DFT results

amorphous Al2O3 with 7.2 OH/nm², TiCl4 adsorbed, simulation cell cross-section 1.11 nm²
functional: transition-state theory on r2SCAN+rVV10
remark: not checked against measurements; one patch of a glass that a learned potential made; the slab has a lower form
Arrhenius Ea for molecular desorption at 250 °C: 1.48 eV
lg(A/s⁻¹) for desorption of the undissociated molecule, T = 250 °C: 17.8
log10 k_des (k_des in s⁻¹) for desorption of the intact molecule at 150 °C: 0.1
log10 k_des (k_des in s⁻¹) for desorption of the intact molecule at 250 °C: 3.5
log10 k_des (k_des in s⁻¹) for desorption of the intact molecule at 350 °C: 5.8
log10 k_des (k_des in s⁻¹) for desorption of the intact molecule at 450 °C: 7.4

clean tungsten (110) surface, tricarbonyl(trimethylenemethane)ruthenium adsorbed on a full inhibitor layer of 3-hexyne (bound by hexyne → C6H9* + ½ H2; 3.4 per nm²), less one molecule per cell,, simulation cell cross-section 1.48 nm²
functional: transition-state theory on r2SCAN+rVV10
remark: not checked against measurements; with estimated vibrations
Arrhenius Ea for molecular desorption at 250 °C: 1.29 eV
lg(A/s⁻¹) for desorption of the undissociated molecule, T = 250 °C: 20.3
log10 k_des (k_des in s⁻¹) for desorption of the intact molecule at 150 °C: 4.9
log10 k_des (k_des in s⁻¹) for desorption of the intact molecule at 250 °C: 7.9
log10 k_des (k_des in s⁻¹) for desorption of the intact molecule at 350 °C: 9.8

clean molybdenum (110) surface, phenol adsorbed, simulation cell cross-section 1.12 nm²
functional: transition-state theory on optB88-vdW//r2SCAN+rVV10
remark: not checked against measurements
Arrhenius Ea for molecular desorption at 250 °C: 2.51 eV
log10 k_des (k_des in s⁻¹) for desorption of the intact molecule at 150 °C: -11.2
log10 k_des (k_des in s⁻¹) for desorption of the intact molecule at 250 °C: -5.5
log10 k_des (k_des in s⁻¹) for desorption of the intact molecule at 350 °C: -1.6
log10 k_des (k_des in s⁻¹) for desorption of the intact molecule at 450 °C: 1.1

amorphous Si3N4 with 4.3 NH2 and 4.3 NH per nm², 1,3-dimethylimidazol-2-ylidene adsorbed, 1.16 nm² cell
functional: transition-state theory on r2SCAN+rVV10
remark: not checked against measurements; one patch of a glass that a learned potential made; the slab has a lower form
Arrhenius Ea for molecular desorption at 250 °C: 0.84 eV
lg(A/s⁻¹) for desorption of the undissociated molecule, T = 250 °C: 16.3
log10 k_des (k_des in s⁻¹) for desorption of the intact molecule at 150 °C: 6.3
log10 k_des (k_des in s⁻¹) for desorption of the intact molecule at 250 °C: 8.3
log10 k_des (k_des in s⁻¹) for desorption of the intact molecule at 350 °C: 9.5
log10 k_des (k_des in s⁻¹) for desorption of the intact molecule at 450 °C: 10.4

amorphous SiO2 with 4.1 OH/nm², bis(ethylcyclopentadienyl)ruthenium adsorbed on a full inhibitor layer of 2,2,6,6-tetramethyl-3,5-heptanedione (enol) (bound by Hthd + OH* → C11H19O2* + H2O; 1.4 per nm²), less one molecule per cell,, simulation cell cross-section 1.45 nm²
functional: transition-state theory on ωB97M-V//r2SCAN+rVV10
remark: not checked against measurements; one patch of a glass that a learned potential made; the slab has a lower form; with estimated vibrations
Arrhenius Ea for molecular desorption at 250 °C: 0.99 eV
log10 k_des (k_des in s⁻¹) for desorption of the intact molecule at 150 °C: 6.4
log10 k_des (k_des in s⁻¹) for desorption of the intact molecule at 250 °C: 8.7
log10 k_des (k_des in s⁻¹) for desorption of the intact molecule at 350 °C: 10.2

amorphous HfO2 with 6.7 OH/nm², H2O adsorbed on a full inhibitor layer of (diethylamino)trimethylsilane (bound by SiMe3(NEt2) + H* → SiC3H9* + C4H11N; 2.5 per nm²), simulation cell cross-section 1.19 nm²
functional: transition-state theory on r2SCAN+rVV10
remark: this method missed its lab check on layers' densities and losses; one patch of a glass that a learned potential made
Arrhenius Ea for molecular desorption at 250 °C: 0.71 eV
lg(A/s⁻¹) for desorption of the undissociated molecule, T = 250 °C: 15.9
log10 k_des (k_des in s⁻¹) for desorption of the intact molecule at 150 °C: 7.5
log10 k_des (k_des in s⁻¹) for desorption of the intact molecule at 250 °C: 9.1
log10 k_des (k_des in s⁻¹) for desorption of the intact molecule at 350 °C: 10.2
log10 k_des (k_des in s⁻¹) for desorption of the intact molecule at 450 °C: 10.9

clean ruthenium (0001) surface, RuO4 adsorbed on a full inhibitor layer of N,N-dimethylaniline (bound by PhNMe2 → C8H10N* + ½ H2; 1.9 per nm²), simulation cell cross-section 1.57 nm²
functional: transition-state theory on rev-vdW-DF2//r2SCAN+rVV10
remark: not checked against measurements; its electronic state is in doubt; with estimated vibrations
Arrhenius Ea for molecular desorption at 250 °C: 2.12 eV
log10 k_des (k_des in s⁻¹) for desorption of the intact molecule at 150 °C: -7.5
log10 k_des (k_des in s⁻¹) for desorption of the intact molecule at 250 °C: -2.7
log10 k_des (k_des in s⁻¹) for desorption of the intact molecule at 350 °C: 0.6

bare Cu(111), bis(ethylcyclopentadienyl)ruthenium adsorbed on a full inhibitor layer of diethyl sulfide (bound by Et2S → C4H9S* + ½ H2; 2.7 per nm²), less one molecule per cell,, 1.48 nm² cell
functional: transition-state theory on rev-vdW-DF2//r2SCAN+rVV10
remark: not checked against measurements; with estimated vibrations
Arrhenius Ea for molecular desorption at 250 °C: 0.73 eV
log10 k_des (k_des in s⁻¹) for desorption of the intact molecule at 150 °C: 9.5
log10 k_des (k_des in s⁻¹) for desorption of the intact molecule at 250 °C: 11.2
log10 k_des (k_des in s⁻¹) for desorption of the intact molecule at 350 °C: 12.3